Calculated properties

Si dangling bond back-bonded to three Si atoms near the interface of a Si(001)/SiO2/HfO2 stack, 0.6 Å into the Si from interface 4, the lower (001) face of Si against SiO2, total charge 0, reaction: Si-H + H2O → Si-OH + H2; HSE06 (remark: one path at one site in one model; an end point may not be fully relaxed; more than one step, with one saddle converged; not checked against measurements); energy of the transition state relative to the neutral passivated site alone and H2O in the gas 2.08 eV
amorphous SiO2 structure of typical density obtained via bond-switching moves, reaction Si-O + NH3 → Si-NH2 + H-O of one molecule with one Si-O bond, lowest identified by screening such bonds; r²SCAN on r²SCAN+rVV10 geometries (remark: barely checked against measurements; the glass is a bond-switching model; probably about 0.2 eV too low, to judge by coupled cluster on molecules); transition-state energy (relative to the free gas and the empty glass) 0.72 eV